Calculated properties

r2SCAN on HSE06 geometries gives a nearest-neighbor Vac_Sn–Nb_Sn pair in rutile stannic oxide (P42/mnm, tetragonal) (charge -2, spin 1/2, about C1 symmetry, nucleus: Sn with 6 O at 1.93 to 2.12 Å, 2.1 Å from the atom with the most spin) a net spin on the atom (in its Voronoi cell) of -0.006 electrons.
DFT (r2SCAN) predicts that a free-standing [111] nanowire (d = 1.26 nm) of titanium mononitride (Fm-3m, cubic) (96 atoms per repeat, as Ti48N48) (remark: this method missed its lab check on elements' work functions; magnetic here, unlike the bulk, perhaps spuriously) has a work function of 3.34 eV.
DD-PBE0 on HSE06 geometries gives a nearest-neighbor Zr_Hf–S_O pair in monoclinic hafnium dioxide (P21/c, monoclinic) (charge -1, spin 1/2, on the O site with 3 Hf at a mean 2.08 Å, about C1 symmetry, nucleus: Zr with 6 O at 2.18 to 2.28 Å and 1 S at 2.40 Å, part of the defect and with the most spin) (remark: hardly checked against measurements for such a metal; the orbital term is left out, and may be large; the isotropic part lacks core polarization) an axial ⁹¹Zr hyperfine coupling b (A∥ = a + 2b) of 12.6 MHz.
r2SCAN+rVV10 gives MoO2Cl2 on clean Ru(10-10) (coverage 1.09 per nm², intact) (remark: at best metastable, as a reacted form is lower in r2SCAN+rVV10) a net Bader charge on the adsorbate of -1.46 e and a work function change on adsorption of 0.16 eV.
r2SCAN+rVV10 predicts that polar orthorhombic (Pca21) HfO2 with Gd on 6.25% of the cation sites and compensating vacancies on 1.56% of the O sites ((001) film at -1% biaxial strain, one quasi-random Hf30Gd2O63 cell, lowest unconstrained path found for polarization reversal in 32 formula units) (remark: 4f levels left out) has a volume per cation site (at the transition state) of 33.22 Å³ and a calculated band gap (at the transition state) of 4.08 eV.
transition-state theory on RPBE//r2SCAN+rVV10 gives the reaction CH3* + H* → CH4(g) (recombinative desorption) at facing atoms of two dimer rows (Ge-CH3 and Ge-H) on otherwise clean silicon (001)-(2×1) surface (2.36 nm² cell) (remark: r2SCAN+rVV10 missed its lab check on barriers; a bare dimer is flat rather than buckled in some state; a state with two lone dangling bonds may have a lower, spin-polarized form) a log10 of the rate constant of crossing the barrier in s⁻¹ (400 °C) of -2.7, a log10 of the rate constant of crossing the barrier in s⁻¹ (600 °C) of 1.0, a log10 of the rate constant of crossing the barrier in s⁻¹ (800 °C) of 3.3 and a log10 of the rate constant of crossing the barrier in s⁻¹ (1000 °C) of 4.9.
hybrid DFT (HSE06) predicts that Al on Ga's site next to Ca on Ga's site in beta-Ga2O3 (C2/m) (charge +1, spin 1, on the Ga site with 6 O at a mean 2.00 Å and the Ga site with 6 O at a mean 2.00 Å, about C1 symmetry, nucleus: Ca with 6 O at 2.12 to 2.31 Å, part of the defect, 2.31 Å from the atom with the most spin) (remark: the isotropic part lacks core polarization) has a principal ⁴³Ca hyperfine value (smallest in size) of 2.16 MHz, a principal ⁴³Ca hyperfine value (middle in size) of 2.74 MHz and a principal ⁴³Ca hyperfine value (largest in size) of 2.92 MHz.
r2SCAN+rVV10 predicts that the reaction Hf* + 4 F* + 3 SiCl4(g) → Hf vacancy + HfFCl3(g) + 3 SiFCl3(g) at a top Hf atom (originally bonded to 6 F) on HfF4(-111) surface (1.78 nm² cell) (remark: this method missed its lab check on which materials etch) has an overall reaction energy per atom removed of 1.89 eV.
HSE06 on r2SCAN geometries predicts that an O atom (bonded to 3 Ga at 1.88 to 1.94 Å) in amorphous oxide of Ga and Zn in the atomic ratio 2:1 (defect-free, quenched sample 6) (remark: such values missed their lab check; a learned potential made the glass) has a quadrupole coupling C_Q of ¹⁷O of 6.19 MHz.
DFT (r2SCAN) predicts that a free-standing 1.13 nm thick (11-20) film of MoP (P-6m2) (7 atomic layers, with 5.6 O atoms/nm² adsorbed in an ordered layer on the top face, 300 K, current along [1-100]) (remark: not checked against measurements; magnetic here, unlike the bulk, perhaps spuriously; functionals differ widely on its moments) has a ballistic conductance per width of 4.08 G₀/nm, a ballistic conductance per cross-sectional area of 0.279 ×10¹⁵ S/m², a ratio to the bulk's ballistic conductance per area of 0.471, a ratio to the bulk's conductivity (at the same constant relaxation time) of 0.250, a share of the ballistic conductance in the majority spin channel of 51 % and a ratio to the clean film's ballistic conductance (along the same crystal direction) of 0.938.
DFT (r2SCAN) predicts that a nearest-neighbor Zr_Al–Ti_Al pair in wurtzite aluminum nitride (charge -2, atom: Zr with 5 N at 2.09 to 2.62 Å and 1 Ti at 2.60 Å, part of the defect) has a Bader charge of Zr (ground state) of 1.45 e.
HSE06-D3(BJ)//r2SCAN+rVV10 predicts that the etch step *TiCl2 + *O + HF(g) + H2O(g) → *TiCl2-F + *O-H + H2O(g), where F is shared with Ti (HF splitting its H-F bond over TiCl2 and O, with H2O as the proton's relay) on chlorine-terminated rutile TiO2 (110) facet with 2.6 bridging and 2.6 singly coordinated Cl per nm² (at a site where one Ti atom starts bonded to O at 1.83, O at 1.84, O at 1.96, O at 2.01, Cl at 2.47, Cl at 2.50 Å, 1.15 nm² cell) (remark: not checked against measurements; includes the strain of a crowded layer; sensitive to the slab's thickness) has a co-adsorption energy of both molecules before reaction (negative if bound) of -2.13 eV.
harmonic transition-state theory on rev-vdW-DF2 predicts that the surface dissociation step CH2CHC* + * → CHCHC* + H* on Si/Ti-terminated Ti5Si3(0001) (remark: this method missed its lab check on barriers; the program warned about an electronic state) has a log10 of the forward rate constant in s⁻¹ (200 °C) of 6.2, a log10 of the forward rate constant in s⁻¹ (300 °C) of 7.4, a log10 of the forward rate constant in s⁻¹ (400 °C) of 8.2 and a log10 of the backward rate constant in s⁻¹ (300 °C, per site at unit coverages) of -4.8.
DD-PBE0 on HSE06 geometries predicts that a nearest-neighbor Vac_O–Nb_Zr pair in m-zirconium oxide (charge +2, spin 1/2, on the O site with 3 Zr at a mean 2.09 Å, about C1 symmetry, nucleus: Zr with 7 O at 2.05 to 2.28 Å, 3.4 Å from the atom with the most spin) (remark: hardly checked against measurements for such a metal; the isotropic part is numerically unsure by about 3 MHz; the isotropic part lacks core polarization) has an isotropic ⁹¹Zr hyperfine coupling a of -13.3 MHz.
RPBE//rev-vdW-DF2 gives the elementary step SiH4* → H* + SiH3* on an Si-terminated MnP-type RhSi(011) slab (lattice setting b < a < c) carrying 12.6 preadsorbed Si per nm² (1.58 nm² cell) (remark: the search may have missed a lower arrangement of the layer; it binds differently on the clean surface) an energy of the transition state less that on the clean surface, both relative to the gas of 0.40 eV.
DFT (r2SCAN) gives lanthanum diffusion via vacancies in ruthenium aluminide (Pm-3m, cubic) (starting from La on Ru's site and a vacancy of Ru, whose lowest pair has La moved to Al's site, rich limits set by the pure elements or spontaneous vacancies, ignoring other compounds) (remark: this method missed its lab check; an upper bound; diffusion in real samples may be far faster) an activation energy of diffusion with equilibrium vacancies (Ru-rich) of 3.69 eV and an activation energy of diffusion with equilibrium vacancies (Al-rich) of 2.27 eV.
r2SCAN+rVV10 predicts that the reaction Al(tfac)2* + F* → AlF(tfac)2(g) (tfac = trifluoroacetylacetonate) at the added Al atom (originally bonded to 5 F) on α-AlF3(01-12) with one extra AlF3 formula unit (1.92 nm² cell) (remark: not checked against measurements) has a desorption energy of the etch product of 4.08 eV.
HSE06 ΔSCF on r2SCAN geometries predicts that an In atom (neighbours O at 2.06, 2.06, 2.06, 2.09 and 2.25 Å; nearest metal Ga at 3.05 Å) in amorphous In-Ga-Zn oxide (In:Ga:Zn = 5:1:3) (defect-free, quenched sample 6) (remark: not checked against measurements; a learned potential made the glass) has a core-level In 3d binding-energy shift (relative to its element's mean in the defect-free film) of -0.09 eV.
ωB97M-V/SMD//B3LYP-D4 predicts that Si-N bond breaking by H2O (aqueous, Si3N4 cluster model SiF3-N(SiH3)2) (1 further explicit water, in pure water, associative path) (remark: this method missed its lab check; the vibrations don't confirm a saddle) has a Gibbs energy of the first transition state relative to the separated reactants (Si-O forms, 25 °C) of 26.1 kJ/mol.
HSE06-D3(BJ)//r2SCAN+rVV10 with a ωB97M-V cluster correction gives the reaction O-H* + POCl3 → O-POCl2* + HCl (first ligand exchange) on low-cristobalite SiO2(101) carrying 4.9 single (Q³) SiOH groups per 100 Å² (1.63 nm² cell) (remark: r2SCAN+rVV10 missed its lab check on barriers) an activation barrier (from the adsorbed state) of 1.66 eV, a transition-state energy (relative to the separated reactants) of 0.92 eV and a reverse barrier (from the adsorbed products) of 2.34 eV.
r2SCAN ΔSCF predicts that an O atom (of a hydroxyl; neighbours Zn at 2.05 Å (which has 4 O), Zn at 2.13 Å (4 O), Zn at 2.47 Å (5 O); H at 0.965 Å; 0.97 Å from the defect) at interstitial H (charge -1; as a hydroxyl; nearest metals Zn at 2.4 Å, Zn at 2.6 Å, Zn at 2.7 Å, Zn at 2.7 Å and Zn at 2.7 Å) in amorphous Ga-Zn oxide (Ga:Zn = 1:5) (remark: a learned potential made the glass; metals trap two of the electrons, and in HSE06 such forms are almost never as stable as charge +1; includes a lasting rearrangement of the glass; without the cell's charged background, about 0.2 eV higher per unit of positive charge) has a core-level O 1s binding-energy shift (relative to its element's mean in the defect-free film) of 0.75 eV.
DFT (r2SCAN) predicts that B on Ga's site next to Fe on Ga's site in wurtzite GaN (P63mc) (net spin 4 μB at charge +1 and 5 μB at charge 0) (remark: may be a broken-symmetry spin state; such energies were too low in their lab check) has a vertical emission energy if radiative (electron capture at charge +1) of 1.22 eV and a vertical photoionization energy (hole release from charge +1) of 1.15 eV.
DFT (PBEsol) gives an individual tin adatom on the surface of monolayer 1T-ZrS2 (remark: the same calculation in r2SCAN+rVV10 missed its lab check on barriers) a hopping diffusion barrier in the easiest direction of 0.459 eV.
DFT (r2SCAN) gives an O atom (bonded to 2 In and 2 Zn; 3.38 Å from the defect) at an O vacancy (charge +2; the missing O was bonded to 1 Ga and 3 Zn; nearest metals Zn at 2.0 Å, Zn at 2.0 Å, Ga at 2.2 Å, Zn at 2.8 Å and Ga at 3.0 Å) in amorphous In-Ga-Zn-O (In:Ga:Zn = 1:3:6) (remark: not checked against measurements; a learned potential made the glass; includes a lasting rearrangement of the glass; without the cell's charged background, about 0.2 eV higher per unit of positive charge; with the core hole its sign may differ) an initial-state O 1s binding-energy shift (relative to its element's mean in the defect-free film) of 0.29 eV and an initial-state O 1s binding-energy shift (relative to the same atom without the defect) of 0.08 eV.